Computed values

We ran r2SCAN on SnY$_{2}$BaSe$_{6}$ (space group Pnnm) and found that its calculated lowest direct bandgap is 0.78 eV.
We ran HSE06 on ZnGe$_{4}$N$_{2}$H$_{6}$S$_{9}$ (space group I2$_{1}$2$_{1}$2$_{1}$) and found that its calculated lowest direct bandgap is 3.71 eV, its crystallographic density D$_{x}$ is 1.10 g/cm^3 and its energy relative to the most stable decomposition products is 2 meV/atom.
We ran HSE06 on CuLa$_{3}$S$_{5}$ (space group P6$_{3}$/mcm) and found that its calculated lowest direct bandgap is 1.60 eV and its calculated electronic band gap E$_{g}$ with SOC included is 1.59 eV.
We ran PBE0 on chromium(III) fluoride (CrF$_{3}$) (space group R$\bar{3}$c) and found that its calculated lowest direct bandgap is 6.02 eV, its crystallographic density D$_{x}$ is 3.63 g/cm^3 and its energy relative to the most stable decomposition products is -206 meV/atom. In the lab, CrF3 (R-3c) shows a density of 3.78 g/cm³ (rhombohedral, specific gravity).